Computed values

RPBE predicts that Heusler GeNi<sub>2</sub>Zn (remark: not checked against measurements) has a resistivity–mean free path product, constant-λ approximation of 7.46 ×10⁻¹⁶ Ω m².
DFT-HSE06 predicts that CaCdPb [P-62m, hexagonal] (r2SCAN structure) has a product of bulk resistivity and electron mean free path for current along a, with constant mean free path of 57.3 ×10⁻¹⁶ Ω m², a product of bulk resistivity and electron mean free path for current along c, with constant mean free path of 75.3 ×10⁻¹⁶ Ω m² and a ρλ (constant λ, from direction-averaged σ) of 62.3 ×10⁻¹⁶ Ω m².
LAK predicts that Ag<sub>3</sub>Ca<sub>5</sub> [I4/mcm, tetragonal] (r2SCAN structure) has a product of bulk resistivity and electron mean free path for current along a, with constant mean free path of 19.6 ×10⁻¹⁶ Ω m², a product of bulk resistivity and electron mean free path for current along c, with constant mean free path of 22.9 ×10⁻¹⁶ Ω m² and a ρλ (constant λ, from direction-averaged σ) of 20.6 ×10⁻¹⁶ Ω m².
r2SCAN + SOC predicts that Pt5Se4 [P21/c] (r2SCAN structure, axes b < a < c) has a ρλ (constant λ, from direction-averaged σ) of 29.4 ×10⁻¹⁶ Ω m².
r2SCAN + SOC gives AlLuPd [P-62m, hexagonal] (r2SCAN structure) a product of bulk resistivity and electron mean free path for current along a, with constant mean free path of 17.9 ×10⁻¹⁶ Ω m², a product of bulk resistivity and electron mean free path for current along c, with constant mean free path of 7.77 ×10⁻¹⁶ Ω m² and a ρλ (constant λ, from direction-averaged σ) of 12.5 ×10⁻¹⁶ Ω m².
DFT-HSE06 predicts that Li2BaMg2Ge2 [R-3m] (r2SCAN structure) (remark: its Fermi surface is small, so slight doping could change this greatly) has a product of bulk resistivity and electron mean free path for current along a, with constant mean free path of 723 ×10⁻¹⁶ Ω m², a product of bulk resistivity and electron mean free path for current along c, with constant mean free path of 781 ×10⁻¹⁶ Ω m² and a ρλ (constant λ, from direction-averaged σ) of 741 ×10⁻¹⁶ Ω m².
DFT-PBEsol predicts that Ga<sub>3</sub>Rh [P4<sub>2</sub>/mnm, tetragonal] (r2SCAN structure) has a product of bulk resistivity and electron mean free path for current along a, with constant mean free path of 73.4 ×10⁻¹⁶ Ω m², a product of bulk resistivity and electron mean free path for current along c, with constant mean free path of 35.2 ×10⁻¹⁶ Ω m² and a ρλ (constant λ, from direction-averaged σ) of 53.9 ×10⁻¹⁶ Ω m².
LAK predicts that Al<sub>2</sub>C<sub>3</sub>Ti<sub>5</sub> MAX phase (r2SCAN structure) has a product of bulk resistivity and electron mean free path for current along a, with constant mean free path of 13.7 ×10⁻¹⁶ Ω m², a product of bulk resistivity and electron mean free path for current along c, with constant mean free path of 73.3 ×10⁻¹⁶ Ω m² and a ρλ (constant λ, from direction-averaged σ) of 18.8 ×10⁻¹⁶ Ω m².
DFT-PBEsol predicts that strontium digallide (SrGa<sub>2</sub>) [P6/mmm, hexagonal] (r2SCAN structure) has a product of bulk resistivity and electron mean free path for current along a, with constant mean free path of 16.6 ×10⁻¹⁶ Ω m², a product of bulk resistivity and electron mean free path for current along c, with constant mean free path of 36.4 ×10⁻¹⁶ Ω m² and a ρλ (constant λ, from direction-averaged σ) of 20.2 ×10⁻¹⁶ Ω m².
LAK predicts that AlB2-type niobium diboride (remark: not checked against measurements) has a product of bulk resistivity and electron mean free path for current along a, with constant mean free path of 6.03 ×10⁻¹⁶ Ω m², a product of bulk resistivity and electron mean free path for current along c, with constant mean free path of 5.87 ×10⁻¹⁶ Ω m² and a ρλ averaged over directions at constant λ of 5.97 ×10⁻¹⁶ Ω m².
DFT-HSE06 gives Ca<sub>2</sub>Cu<sub>2</sub>Ga [Immm, orthorhombic] (r2SCAN structure, axes a < b < c) a product of bulk resistivity and electron mean free path for current along a, with constant mean free path of 10.6 ×10⁻¹⁶ Ω m², a product of bulk resistivity and electron mean free path for current along b, with constant mean free path of 16.6 ×10⁻¹⁶ Ω m², a product of bulk resistivity and electron mean free path for current along c, with constant mean free path of 40.1 ×10⁻¹⁶ Ω m² and a ρλ (constant λ, from direction-averaged σ) of 16.7 ×10⁻¹⁶ Ω m².
DFT-r2SCAN predicts that GeRh<sub>2</sub> [Pnma, orthorhombic] (r2SCAN structure, axes b < a < c) has a product of bulk resistivity and electron mean free path for current along a, with constant mean free path of 15.6 ×10⁻¹⁶ Ω m², a product of bulk resistivity and electron mean free path for current along b, with constant mean free path of 15.8 ×10⁻¹⁶ Ω m², a product of bulk resistivity and electron mean free path for current along c, with constant mean free path of 12.7 ×10⁻¹⁶ Ω m² and a ρλ (constant λ, from direction-averaged σ) of 14.5 ×10⁻¹⁶ Ω m².
LAK gives Sn<sub>3</sub>Zr<sub>5</sub> [P6<sub>3</sub>/mcm, hexagonal] (r2SCAN structure) a product of bulk resistivity and electron mean free path for current along a, with constant mean free path of 37.9 ×10⁻¹⁶ Ω m², a product of bulk resistivity and electron mean free path for current along c, with constant mean free path of 21.1 ×10⁻¹⁶ Ω m² and a ρλ (constant λ, from direction-averaged σ) of 29.9 ×10⁻¹⁶ Ω m².
DFT-HSE06 gives NiSi2 [Fm-3m] (r2SCAN structure) a resistivity–mean free path product, constant-λ approximation of 13.9 ×10⁻¹⁶ Ω m².
DFT-HSE06 predicts that BaIr<sub>2</sub>Si<sub>2</sub> [P2<sub>1</sub>/c, monoclinic] (r2SCAN structure, axes b < c < a) has a ρλ (constant λ, from direction-averaged σ) of 36.9 ×10⁻¹⁶ Ω m².
DFT-PBEsol predicts that Y2Al [Pnma] (r2SCAN structure, axes b < a < c) has a product of bulk resistivity and electron mean free path for current along a, with constant mean free path of 24.5 ×10⁻¹⁶ Ω m², a product of bulk resistivity and electron mean free path for current along b, with constant mean free path of 29.5 ×10⁻¹⁶ Ω m², a product of bulk resistivity and electron mean free path for current along c, with constant mean free path of 20.9 ×10⁻¹⁶ Ω m² and a ρλ (constant λ, from direction-averaged σ) of 24.5 ×10⁻¹⁶ Ω m².
r2SCAN + SOC predicts that Cs<sub>3</sub>Cu<sub>8</sub>Se<sub>6</sub> [C2/m, monoclinic] (r2SCAN structure, axes b < c < a) has a ρλ (constant λ, from direction-averaged σ) of 61.4 ×10⁻¹⁶ Ω m².
DFT-r2SCAN gives LiLaGe2 [Pnma] (r2SCAN structure, axes b < a < c) a product of bulk resistivity and electron mean free path for current along a, with constant mean free path of 58.2 ×10⁻¹⁶ Ω m², a product of bulk resistivity and electron mean free path for current along b, with constant mean free path of 29.7 ×10⁻¹⁶ Ω m², a product of bulk resistivity and electron mean free path for current along c, with constant mean free path of 70.6 ×10⁻¹⁶ Ω m² and a ρλ (constant λ, from direction-averaged σ) of 46.2 ×10⁻¹⁶ Ω m².
r2SCAN + SOC gives AlC<sub>3</sub>Y<sub>3</sub> [Pmma, orthorhombic] (r2SCAN structure, axes b < a < c) (remark: without dispersion, so weakly bound layers or chains may lie too far apart) a product of bulk resistivity and electron mean free path for current along a, with constant mean free path of 20.4 ×10⁻¹⁶ Ω m², a product of bulk resistivity and electron mean free path for current along b, with constant mean free path of 19.5 ×10⁻¹⁶ Ω m², a product of bulk resistivity and electron mean free path for current along c, with constant mean free path of 45.8 ×10⁻¹⁶ Ω m² and a ρλ (constant λ, from direction-averaged σ) of 24.6 ×10⁻¹⁶ Ω m².
r2SCAN + SOC gives AgCd [Pm-3m, cubic] (r2SCAN structure) (remark: the lattice has imaginary phonons at 295 K in one or more functionals) a resistivity–mean free path product, constant-λ approximation of 9.08 ×10⁻¹⁶ Ω m².
DFT-HSE06 gives α-titanium [P6<sub>3</sub>/mmc, hexagonal] (r2SCAN structure) (remark: the lattice has imaginary phonons at 295 K in one or more functionals) a product of bulk resistivity and electron mean free path for current along a, with constant mean free path of 14.1 ×10⁻¹⁶ Ω m², a product of bulk resistivity and electron mean free path for current along c, with constant mean free path of 12.0 ×10⁻¹⁶ Ω m² and a ρλ (constant λ, from direction-averaged σ) of 13.3 ×10⁻¹⁶ Ω m².
LAK gives RuSiTa [Ima2, orthorhombic] (r2SCAN structure, axes c < a < b) a product of bulk resistivity and electron mean free path for current along a, with constant mean free path of 12.9 ×10⁻¹⁶ Ω m², a product of bulk resistivity and electron mean free path for current along b, with constant mean free path of 50.7 ×10⁻¹⁶ Ω m², a product of bulk resistivity and electron mean free path for current along c, with constant mean free path of 61.5 ×10⁻¹⁶ Ω m² and a ρλ (constant λ, from direction-averaged σ) of 26.4 ×10⁻¹⁶ Ω m².
DFT-r2SCAN gives hexagonal vanadium diboride (remark: not checked against measurements) a product of bulk resistivity and electron mean free path for current along a, with constant mean free path of 7.97 ×10⁻¹⁶ Ω m², a product of bulk resistivity and electron mean free path for current along c, with constant mean free path of 6.16 ×10⁻¹⁶ Ω m² and a ρλ averaged over directions at constant λ of 7.26 ×10⁻¹⁶ Ω m².